r2SCAN+rVV10 gives the reaction [C2H3O2]* + Hf(NO3)4 → NO3* + [C2H3O2]Hf(NO3)3 at a full inhibitor layer of acetic acid (bound by AcOH + OH* → C2H3O2* + H2O; 3.4 per nm²), less one molecule per cell, on amorphous SiO$_2$ with 4.1×10¹⁴ OH/cm² (1.45 nm² surface unit cell) (remark: one patch of a glass that a learned potential made; the slab has a lower form) a transition-state Hf···O separation, minimum of 3 reacting pairs of 2.36 angstrom, a longest reacting Hf–O distance at the TS (of 3) of 2.54 angstrom, a reacting O-Si distance at the transition state (shorter of two) of 1.85 angstrom and a longer of the two reacting O-Si distances at the TS of 2.14 angstrom. r2SCAN+rVV10 gives the reaction Hf(OtBu)4 → Hf(OtBu)3* + OtBu* (Hf(OtBu)4 = tetrakis(tert-butoxo)hafnium) at a full inhibitor layer of butanethiol (bound by BuSH → C4H9* + S* + ½ H2; 2.7 per nm²) on clean W(110) (1.48 nm² surface unit cell) (remark: the inhibitors move aside, over an unknown barrier) a Hf–O distance between the reacting atoms in the transition state of 2.81 angstrom and an O–W distance between the reacting atoms in the transition state of 2.29 angstrom. r2SCAN+rVV10 gives the reaction [CH3O3S]* + HfCl4 → Cl* + [CH3O3S]HfCl3* at a full inhibitor layer of methanesulfonic acid (bound by MeSO3H + OH* → CH3SO3* + H2O; 4.2 per nm²), less one molecule per cell, on amorphous HfO2 with 6.7 OH per nm² (1.19 nm² cell) (remark: one patch of a glass that a learned potential made; other bonds change too; the reference layer relaxed to a lower form) a reacting Hf-O distance at the transition state (shorter of two) of 2.18 angstrom, a longer of the two reacting Hf-O distances at the TS of 3.90 angstrom, a reacting Cl-Hf distance at the transition state (shorter of two) of 2.43 angstrom and a longer of the two reacting Cl-Hf distances at the TS of 2.89 angstrom.